Computed values

We ran r²SCAN-D4//ωB97X-D3(BJ) on the gas-phase dissociative ionization e⁻ + SiH2(SMe2) → SiH(SMe2)⁺ + H + 2 e⁻ (remark: not checked against measurements) and found that its thermodynamic threshold energy at 0 K is 9.59 eV.
When the gas-phase dissociative electron attachment e⁻ + Mo(SiMe3)F5 → MoF5⁻ + SiMe3 is calculated with ωB97M-V//ωB97X-D3(BJ) (remark: not checked against measurements; the neutral has a lower form), the thermodynamic threshold energy at 0 K is -1.77 eV.
We ran ωB97M-V//ωB97X-D3(BJ) on the gas-phase dissociative ionization e⁻ + PhNMe2 → C7H8N (SMILES C[N]c1ccccc1) + CH3⁺ + 2 e⁻ (parent molecule: N,N-dimethylaniline) and found that its thermodynamic threshold energy at 0 K is 12.72 eV.
We ran r²SCAN-D4//ωB97X-D3(BJ) on the gas-phase dissociative ionization e⁻ + Mo(CO)3(NH3) → Mo(CO)2(NH3) + CO⁺ + 2 e⁻ (remark: not checked against measurements; a ground state's spin is unsure) and found that its thermodynamic threshold energy at 0 K is 16.71 eV.
When ion-pair production in the gas phase (e + TiCl2Br2 → TiClBr2⁺ + Cl⁻ + e) is calculated with ωB97M-V//ωB97X-D3(BJ) (remark: not checked against measurements), the thermodynamic threshold energy at 0 K is 9.03 eV.
We ran ωB97M-V//ωB97X-D3(BJ) on the gas-phase ion-pair formation e⁻ + MoCpCl(CO) → MoCl(CO)⁺ + Cp⁻ + e⁻ (remark: not checked against measurements) and found that its thermodynamic threshold energy at 0 K is 9.91 eV.
When the gas-phase dissociative ionization e⁻ + Mo(NtBu)2Me2 → Mo(NtBu)2Me⁺ + CH3 + 2 e⁻ is calculated with ωB97M-V//ωB97X-D3(BJ) (remark: not checked against measurements), the thermodynamic threshold energy at 0 K is 9.51 eV.
We ran ωB97M-V//ωB97X-D3(BJ) on ion-pair production in the gas phase (e + CClI → CI⁺ + Cl⁻ + e) (remark: not checked against measurements) and found that its thermodynamic threshold energy at 0 K is 8.43 eV.
We ran ωB97M-V//ωB97X-D3(BJ) on the gas-phase ion-pair formation e⁻ + Ru(CO)3(thf) → Ru(CO)2(thf)⁻ + CO⁺ + e⁻ (thf: tetrahydrofuran) (remark: not checked against measurements) and found that its thermodynamic threshold energy at 0 K is 15.25 eV.
We ran ωB97M-V//ωB97X-D3(BJ) on the gas-phase dissociative ionization e⁻ + Ir(Me-amd)(cod) → Ir(cod) + Me-amd⁺ (rearranged) + 2 e⁻ (Me-amd: N,N'-dimethylacetamidinato, cod: 1,5-cyclooctadiene) (remark: not checked against measurements) and found that its thermodynamic threshold energy at 0 K is 13.01 eV.
When the gas-phase dissociative electron attachment e⁻ + SiEt3Cl → SiEt2Cl + C2H5⁻ is calculated with B2GP-PLYP-D3(BJ)//ωB97X-D3(BJ) (remark: not checked against measurements), the thermodynamic threshold energy at 0 K is 4.05 eV.
We ran B2GP-PLYP-D3(BJ)//ωB97X-D3(BJ) on the gas-phase dissociative electron attachment e⁻ + PH2(OtBu) → PH2⁻ + OtBu (remark: not checked against measurements) and found that its thermodynamic threshold energy at 0 K is 2.24 eV.
We ran ωB97M-V//ωB97X-D3(BJ) on the gas-phase ion-pair formation e⁻ + GaF3(PMe3) → GaF3⁻ + PMe3⁺ + e⁻ (remark: not checked against measurements) and found that its thermodynamic threshold energy at 0 K is 7.58 eV.
We ran CCSD(T)//ωB97X-D3(BJ) on the electron-induced loss of a singly charged bromine cation from gas-phase ZrCl2Br2 leaving neutral ZrCl2Br and 2 free electrons (remark: not checked against measurements) and found that its thermodynamic threshold energy at 0 K is 15.87 eV.
When the dissociation of an isolated CHF2OCH3 molecule into CHF2OCH2 and H⁻ upon capture of a free electron (parent molecule: difluoromethyl methyl ether) is calculated with B2GP-PLYP-D3(BJ)//ωB97X-D3(BJ) (remark: not checked against measurements), the thermodynamic threshold energy at 0 K is 3.65 eV.
We ran B2GP-PLYP-D3(BJ)//ωB97X-D3(BJ) on the gas-phase EI fragmentation SiCl2BrI + e⁻ → [SiCl2I]⁺ + Br + 2e⁻ (remark: not checked against measurements) and found that its thermodynamic threshold energy at 0 K is 11.31 eV.